a mean-field microkinetic model on optB88-vdW//rev-vdW-DF2 (worse than guessing on published processes) gives thermal atomic layer deposition of Ir by sequential exposure of Ir(211) to (η⁵-C₅H₄Et)Ir(η⁴-1,3-C₆H₈) and HCOOH (doses: 10 Pa for 2 s then 100 Pa for 10 s, with 5 s purges, chd: 1,3-cyclohexadiene) (remark: this model missed its lab check; every site acts as a step edge in the model; the precursor already loosens a ligand as it lands; the model has no sink for the precursor's carbon, so any that stays limits growth; unlimited, CVD-like growth from an endless supply of gas, with solid C favoured; not yet steady) a net Ir deposition per ALD cycle at 400 °C of 1.9 atoms/nm². a mean-field microkinetic model on r²SCAN+rVV10//rev-vdW-DF2 (worse than guessing on published processes) gives thermal ALD of IrAl on Al/Ir-terminated IrAl(110) from Ir(acac)3, then AlH3(N(CH3)3) (doses: 10 Pa for 2 s then 100 Pa for 10 s, with 5 s purges, acac: acetylacetonate) (remark: this model missed its lab check; the model has no sink for the precursor's carbon, so any that stays limits growth; the cycles deposit an excess of the co-reactant's metal, with solid Al2O3 favoured; the co-reactant alone keeps depositing its own metal) a net Ir deposition per ALD cycle at 300 °C of 0.00 atoms/nm².